According to SevenNet-l3i5 (machine-learned potential), TaZrScO6 (space group P42nm) has an elastic stiffness coefficient c44 of 83.26 GPa, a Poisson's ratio from the Hill-averaged bulk and shear moduli of 0.306, an aggregate compressional wave velocity V_P of 7.184 km/s, a transverse acoustic velocity v_T in polycrystalline form of 3.796 km/s and a Debye temperature from elastic constants of 543.9 K.
At the DFT-PBEsol level, CuAgF6 (space group R-3) shows an elastic stiffness coefficient c44 of 33.44 GPa, a maximum spin magnetic moment on a single atom of 0.612 Bohr magnetons, a Poisson's ratio from the Hill-averaged bulk and shear moduli of 0.149, an aggregate compressional wave velocity V_P of 3.543 km/s, a transverse acoustic velocity v_T in polycrystalline form of 2.275 km/s and a Debye temperature from elastic constants of 313.0 K.
According to DFT-r2SCAN, a nickel dopant on an iron site in Pt5Fe (space group P-62m) (1 in 6) has a length of lattice vector a of 4.778 Å, a lattice parameter c of 4.536 Å, a mean distance between the dopant and its 12 nearest neighbours of 2.769 Å and a lattice volume change on a per-atom basis of -0.197 %.
At the DFT-HSE06 level, the (100) surface of Ca2BeN2 (space group I4/mmm) (5.3 Å film) shows a theoretical energy band gap of 0.00 eV.
At the r²SCAN+rVV10 level, Pt2ZrS2Te4 (space group P3m1) shows a density of states N(E) averaged over approximately E_F ± 0.4 eV of 0.384 states/eV per atom.
At the LDA+U level, a (0 0 1)-oriented surface of CrBaO4 (space group Cmcm) (11.9 Å film) shows a conduction band minimum below the vacuum level of 4.25 eV.
At the r²SCAN+D3(BJ) level, a tellurium dopant on an iodine site (site 3 of 6) in MgI2 (space group P3m1) (1 in 24) shows a length of lattice vector a of 4.140 Å, a lattice parameter c of 20.79 Å, a mean distance between the dopant and its 3 nearest neighbours of 2.934 Å and a lattice volume change on a per-atom basis of -0.378 %.
At the DFT-HSE06 level, a neutral missing nickel atom in Al2NiPd3Zr2 (space group P3m1) (32-atom cell, from the pure elements) (remark: doubtful: it includes the strain energy of another functional's geometry) shows an energy of formation of 2.15 eV.
At the MACE-MPA-0 (machine-learned potential) level, SrRbCsSe2O8 (space group R3m) shows a Γ-point frequency of the computational cell's topmost phonon branch of 832.6 1/cm.
At the SevenNet-l3i5 (machine-learned potential) level, a neutral zirconium antisite on the magnesium site (site 4 of 5) in ZrMg14Ca (space group P4/mmm) (32-atom cell, from the pure elements) shows an energy of formation of 0.29 eV.
At the PET-OMat-S (machine-learned potential) level, Al2Ga5N7 (space group Imm2) shows a bulk modulus B_0 of 173 GPa.
At the DFT-r2SCAN level, Mg3Ir2PtIn3 (space group P-62m) shows a density of states N(E) averaged over approximately E_F ± 0.2 eV of 0.414 states/eV per atom.